First-principles data

formula	symmetry	case	method	remark	result
orthorhombic PbZrO3	-	substitutional W impurity at the Pb site (W_Pb), 4h site, CN = 8 (O), d_avg = 2.73 Å	r²SCAN	this charge state isn't settled	W–O nearest-neighbour bond length for charge -2 2.11 angstrom; W off-site displacement, q = -2 1.44 angstrom; W–O nearest-neighbour bond length for charge -4 2.14 angstrom; W off-site displacement, q = -4 1.47 angstrom
rhombohedral BaTiO3	R3m	substitutional W impurity at the Ti site (W_Ti)	r²SCAN	-	W–O nearest-neighbour bond length for charge +2 1.90 angstrom; W off-site displacement, q = +2 0.12 angstrom; W–O nearest-neighbour bond length for charge +1 1.90 angstrom; W off-site displacement, q = +1 0.12 angstrom